First-principles data

formula & case & functional & remark & E$_{a}$ from the adsorbed reactant [eV] \\
\hline
reaction Rh(hfac)(CO)2* → Rh(CO)2* + hfac* on Rh(111) precovered with 7.6 O per nm² & 1.57 nm² cell, hfac: hexafluoroacetylacetonate & optB88-vdW//rev-vdW-DF2 & the same calculation in rev-vdW-DF2 missed its lab check on clean surfaces' barriers; the layer rearranges into a higher form than its reference, and a lower one may exist; the layer has a lower arrangement that the search missed; the barrier may be too high, as the path starts above the reactants' lowest state; the search may have missed a lower arrangement of the layer & 2.64 \\